DFT results

interstitially incorporated Zr in amorphous W₂C (optimized from starting points in the largest free-volume pockets, avg. over sites) was studied in r²SCAN (remark: not checked against measurements; a learned potential made the glass; an estimate, as the glass settled further at some sites), where its solution energy referenced to bulk Zr equals -0.26 eV.
A Ni(Al) center in Al₂Pt (Fm3̄m, no. 225) (chemical potentials bounded by the elemental phases or spontaneous vacancy formation, competing compounds not considered) was studied in r²SCAN (remark: not checked against measurements), where its heat of solution of bulk nickel at the Pt-rich limit equals 0.07 eV and its heat of solution of bulk nickel at the Al-rich limit equals 1.52 eV.
Hf on Mo's site in Mo3Si (Pm-3n) was studied in RPBE on r2SCAN geometries (remark: not checked against measurements), where its defect formation energy of dissolved Hf, chemical potentials fixed by bulk Hf and bulk Mo equals 0.00 eV.
A Bᵢ center in Ta₂N (P3̄1m, no. 162) (minimum-energy position, for B₂H₆ decomposing to dissolved B and free H₂) was studied in PBEsol on rescaled r2SCAN geometries (remark: not checked against measurements; the lowest interstitial has a host atom off its site, which may take a high barrier to reach; in the undisturbed crystal it would dissolve less, bind to vacancies more strongly and perhaps move faster), where its solution energy E_sol excluding zero-point energy equals 0.25 eV and its zero-point-corrected dissolution energy (zero-point term from r²SCAN) equals -0.04 eV.
Within r2SCAN+rVV10 on rescaled r2SCAN geometries, a Heᵢ center in CoSi₂ (Fm3̄m, no. 225) (He dissolved from He gas into its most stable position, adjacent to 8 Si and 6 Co) (remark: not checked against measurements) is found to have a solution energy E_sol excluding zero-point energy of 2.01 eV and a zero-point-corrected dissolution energy (zero-point term from r²SCAN) of 2.14 eV.
one excess Sb atom in hydrogenated a-Si with 10% H (charge state +1, E_F at midgap, averaged over the lowest-energy site of each cell) was studied in DD-PBE0 on r2SCAN geometries (remark: not checked against measurements; a learned potential made the glass; an electronic state is unsure; the glass settled further in some cells), where its solution energy with a gas-phase Sb atom as reference equals -2.49 eV.
Mo on Ir's site in IrSi (Pnma) was studied in PBEsol on r2SCAN geometries (remark: not checked against measurements), where its defect formation energy of dissolved Mo, chemical potentials fixed by bulk Mo and bulk Ir equals 1.37 eV.
Within PBEsol on r2SCAN geometries, a Mg(Hf) center in HfC (Fm3̄m, no. 225) (chemical potentials bounded by the elemental phases or spontaneous vacancy formation, competing compounds not considered) (remark: not checked against measurements) is found to have a heat of solution of bulk magnesium at the Hf-rich limit of 3.95 eV and a heat of solution of bulk magnesium at the C-rich limit of 2.74 eV.
Within r²SCAN, a Ta(Os) center in AlOs (Pm3̄m, no. 221) (remark: not checked against measurements) is found to have a defect formation energy of dissolved Ta, chemical potentials fixed by bulk Ta and bulk Os of 0.37 eV.
Within optB86b-vdW on r2SCAN geometries, a Mg(Si) center in MoSi₂ (I4/mmm, no. 139) (remark: not checked against measurements; may not be converged with the cell's size) is found to have a defect formation energy of dissolved Mg, chemical potentials fixed by bulk Mg and bulk Si of 1.18 eV.
Within r2SCAN+rVV10 on r2SCAN geometries, an extra Sb atom in hydrogenated amorphous silicon carbide (SiC:H) with 42% H (charge -1, Fermi level at mid-gap, mean over cells' lowest sites) (remark: not checked against measurements; the glass is a bond-switching model) is found to have a solution energy referenced to bulk Sb of 2.00 eV and a solution energy with a gas-phase Sb atom as reference of -0.79 eV.
Within PBEsol on r2SCAN geometries, a Be(C) center in AlTi₂C (P6₃/mmc, no. 194) (remark: not checked against measurements) is found to have a defect formation energy of dissolved Be, carbon chemical potential from diamond, Be from its bulk of 4.37 eV.
Within optB86b-vdW on r2SCAN geometries, an Au(Si) center in Pd₂Si (P6̄2m, no. 189) (lowest-energy inequivalent site) (remark: not checked against measurements) is found to have a defect formation energy of dissolved Au, chemical potentials fixed by bulk Au and bulk Si of 1.91 eV.
an extra Ir atom in organosilicate glass (SiCOH) with CH2 as a quarter of its bridges (charge -1, Fermi level at mid-gap, mean over cells' lowest sites) was studied in PBEsol on r2SCAN geometries (remark: not checked against measurements; the glass is a bond-switching model), where its solution energy referenced to bulk Ir equals 4.25 eV and its solution energy with a gas-phase Ir atom as reference equals -4.12 eV.
A Pd(C) center in ZrC (Fm3̄m, no. 225) was studied in r²SCAN (remark: not checked against measurements), where its defect formation energy of dissolved Pd, carbon chemical potential from diamond, Pd from its bulk equals 3.45 eV.
Within r²SCAN, a Sn(Si) center in TiSi (Pnma, no. 62) (remark: not checked against measurements) is found to have a defect formation energy of dissolved Sn, chemical potentials fixed by bulk Sn and bulk Si of 1.93 eV.
Within RPBE on rescaled r2SCAN geometries, H bound to the N vacancy in TaTiN₂ (I4₁/amd, no. 141) (V_N-trapped H, 3 Ti/3 Ta coordination, V_N formation counted, referenced to H₂(g) and pure N) (remark: not checked against measurements; the real crystal is probably full of vacancies, unlike this ideal one) is found to have a solution energy E_sol excluding zero-point energy of 1.40 eV and a zero-point-corrected dissolution energy (zero-point term from r²SCAN) of 1.45 eV.
an extra tungsten atom in phosphosilicate glass with a 1:8 P-to-Si ratio (charge state q = 0, lowest-energy site per supercell, averaged over supercells) was studied in HSE06 on r2SCAN geometries (remark: not checked against measurements; the glass is a bond-switching model), where its solution energy with a gas-phase W atom as reference equals -4.38 eV.
A Ta(Al) center in Al₃Ru₂ (I4/mmm, no. 139) (lowest-energy inequivalent site) was studied in RPBE on r2SCAN geometries (remark: not checked against measurements), where its defect formation energy of dissolved Ta, chemical potentials fixed by bulk Ta and bulk Al equals -0.16 eV.
Within PBEsol on r2SCAN geometries, a Sb(Ta) center in AlTa₂C (P6₃/mmc, no. 194) (remark: not checked against measurements) is found to have a defect formation energy of dissolved Sb, chemical potentials fixed by bulk Sb and bulk Ta of 4.55 eV.
interstitially incorporated Ag in amorphous InGaZnO₄ (charge state +1, E_F at midgap, averaged over the lowest-energy site of each cell) was studied in DD-PBE0 on r2SCAN geometries (remark: not checked against measurements; a learned potential made the glass), where its solution energy with a gas-phase Ag atom as reference equals -2.42 eV.
Within r²SCAN, Zr on Al's site in Al3Sc (Pm-3m) (rich limits set by the pure elements or spontaneous vacancies, ignoring other compounds) (remark: not checked against measurements) is found to have a heat of solution of bulk zirconium at the Al-rich limit of 1.16 eV and a heat of solution of bulk zirconium at the Sc-rich limit of 0.51 eV.
One H2O molecule in non-crystalline In₂O₃ (lowest-energy solute site in one amorphous cell, centred 2.03 Å from the nearest atom of the solute-free host, minimum solute–host separation r(H–O) = 1.31 Å) was studied in rev-vdW-DF2 on r2SCAN+rVV10 geometries (remark: not checked against measurements; a learned potential made the glass; bonds of the glass change; for the intact gas, which may also react with the glass; the energy may include a settling of the glass), where its E(host + dissolved gas) − E(host) − E(free gas) equals 0.16 eV.
Within r²SCAN, V on Nb's site in NbC (Fm-3m) (remark: not checked against measurements) is found to have a defect formation energy of dissolved V, chemical potentials fixed by bulk V and bulk Nb of 0.56 eV.
Within r²SCAN, interstitially incorporated B in amorphous Ni₅₅W₄₅ (optimized from starting points in the largest free-volume pockets, avg. over sites) (remark: not checked against measurements; a learned potential made the glass) is found to have a solution energy referenced to bulk B of -1.26 eV and a transition-state solution energy for the easiest hop, relative to bulk boron of 0.11 eV.
V on Os's site in Os (P63/mmc) was studied in PBEsol on r2SCAN geometries (remark: not checked against measurements), where its solution energy of V relative to bulk V equals -0.81 eV.
An Ag(Ni) center in Ni₂Si (Pnma, no. 62) (lowest of the nonequivalent sites, elemental-reference or zero-vacancy-energy bounds for the rich limits, equilibrium with other compounds disregarded) was studied in r²SCAN (remark: not checked against measurements), where its heat of solution of bulk silver at the Ni-rich limit equals 2.07 eV and its heat of solution of bulk silver at the Si-rich limit equals 1.28 eV.
An Os(C) center in Ti₃SiC₂ (P6₃/mmc, no. 194) was studied in optB86b-vdW on r2SCAN geometries (remark: not checked against measurements), where its defect formation energy of dissolved Os, carbon chemical potential from diamond, Os from its bulk equals 6.49 eV.
Within r²SCAN, a Cd(Al) center in AlMo₃ (Pm3̄n, no. 223) (chemical potentials bounded by the elemental phases or spontaneous vacancy formation, competing compounds not considered) (remark: not checked against measurements) is found to have a heat of solution of bulk cadmium at the Mo-rich limit of 1.37 eV and a heat of solution of bulk cadmium at the Al-rich limit of 2.39 eV.
An Os(Nb) center in Nb (Im3̄m, no. 229) was studied in RPBE on r2SCAN geometries (remark: not checked against measurements), where its solution energy of Os relative to bulk Os equals -1.10 eV.
An In(Ta) center in Ta₄N₅ (I4/m, no. 87) (chemical potentials bounded by the elemental phases or spontaneous vacancy formation, competing compounds not considered) was studied in RPBE on r2SCAN geometries (remark: not checked against measurements), where its heat of solution of bulk indium at the Ta-rich limit equals 4.55 eV and its heat of solution of bulk indium at the N-rich limit equals 2.78 eV.
Cd on Ti's site in Ti2AlN (P63/mmc) was studied in RPBE on r2SCAN geometries (remark: not checked against measurements), where its defect formation energy of dissolved Cd, chemical potentials fixed by bulk Cd and bulk Ti equals 3.44 eV.